First-principles data

We ran SevenNet-l3i5 (machine-learned potential) on MoWO5 (Amm2) and found that its lowest q = 0 optical phonon frequency ν_opt (minus sign if imaginary) is 71.31 cm^-1. We ran PET-OMat-S (machine-learned potential) on a 2D sheet of Nb1 S2 and found that its lowest q = 0 optical phonon frequency ν_opt (minus sign if imaginary) is 209.4 cm^-1. When Al1 Ga1 Mg1 O4 (Imma) is calculated with DFT (PBEsol), the lowest q = 0 optical phonon frequency ν_opt (minus sign if imaginary) is 151.9 cm^-1, the ⟨ε∞⟩ is 3.384 and the n∞ (orientational average) is 1.840. We ran DFT (PBEsol) on Al1 As2 Ga1 (P3m1) and found that its lowest q = 0 optical phonon frequency ν_opt (minus sign if imaginary) is 61.41 cm^-1. We ran r2SCAN meta-GGA on Pb2 Se1 Te1 (P4mm) (uniaxial ε_[001] = +1%, ε⊥ = 0) and found that its lowest q = 0 optical phonon frequency ν_opt (minus sign if imaginary) is -41.01 cm^-1. When FeSi2 (P4/mmm) is calculated with rVV10, the lowest q = 0 optical phonon frequency ν_opt (minus sign if imaginary) is 224.3 cm^-1. We ran SevenNet-0 (machine-learned potential) on O6 Pb2 Ru1 Ti1 (P4/mmm) and found that its lowest q = 0 optical phonon frequency ν_opt (minus sign if imaginary) is -112.9 cm^-1. We ran DFT (PBEsol) on Al2 In1 O6 Sc1 (R3) and found that its lowest q = 0 optical phonon frequency ν_opt (minus sign if imaginary) is 170.0 cm^-1, its ⟨ε∞⟩ is 4.214, its n∞ (orientational average) is 2.053 and its birefringence n∥ − n⊥ relative to the optic axis is -0.071.